First-principles data

crystal, functional, remark, ΔE of reaction with adsorbates at infinite separation [eV]
the reaction CH2C(C)O* → CHC(C)O* + H* on Mo(111), r2SCAN+rVV10//rev-vdW-DF2, not checked against measurements, -0.20
"cleavage of chlorine from surface-bound Al(CH3)2Cl2, with Al(CH3)2Cl and Cl both staying adsorbed, on RuAl(100) terminated by aluminum", optB88-vdW//rev-vdW-DF2, this method puts whole depositions too far uphill, -0.19